crystal; symmetry; case; method; remark; result
ordered Ga0.5Al0.5Sb; I-42d; -; HSE06+D3; -; calculated band gap Eg 1.50 eV
pyrite-type PtBi2; Pa-3; -; r²SCAN; -; bulk modulus B0 92 GPa
ilmenite O3SnTi; -; -; r²SCAN; -; volume per atom 16.1 A^3/atom
Y2Ni2In; Cmmm; (010) surface; the study of adsorption in HSE06+D4 (starting from r2SCAN's structures); -; "HSE06-D4 adsorption energy of OH -1.91 eV; Cl* adsorption energy ΔE_ads (hybrid DFT, HSE06+D4) -2.75 eV; E_ads(Cl) − E_ads(OH) (HSE06+D4) -0.84 eV"
Bi2La5Sb2; C2/m; -; r2SCAN+rVV10; -; bulk modulus B0 45 GPa
BaBi2O4; C2/m; Ta_{Bi} center; the study of a defect in HSE06 (with r2SCAN+rVV10's lattice and size correction); -; "donor level below the CBM (HSE06) 1.15 eV; distance of the deepest charge transition level from the closer band edge, calculated with HSE06 1.15 eV"
Cr4Re(312) surface; I4/m; -; r²SCAN; -; WF 4.09 eV
Ag2MgSe4Si; I-42m; -; r2SCAN+rVV10; -; "modulus of rigidity (G) 14 GPa; Young's modulus E 38 GPa"
Li2O6SnTe(101) surface; Pnn2; -; r²SCAN; may be polar; γ_surf 1.13 J m-2
DyGeRh(010) surface; Pnma; -; RPA, on RPBE's structures; -; E_ads^RPA(CO) -1.54 eV
Ti4Ga3Ge5; I-4m2; -; r²SCAN; -; volume per atom 15.9 A^3/atom
BaLa2O5Zn; I4/mcm; -; HSE; -; enthalpy of formation -2.89 eV atom⁻¹
Ni2TiGe; Fm-3m; (110) surface; r²SCAN; on (110), with the saddle 0.52 eV below the gas; activation barrier Ea for dissociative adsorption of NH3(g) calculated with the r2SCAN functional 0.00 eV
Ca3(PO4)2; R-3m; -; G0W0@r2SCAN; -; calculated G₀W₀ gap 9.00 eV
Ga6PtRu5; Immm; -; r²SCAN; -; bulk modulus B0 223 GPa
AsTa(103) surface; I41md; -; r²SCAN; -; molecular CO2 adsorption energy (DFT, r2SCAN) -0.72 eV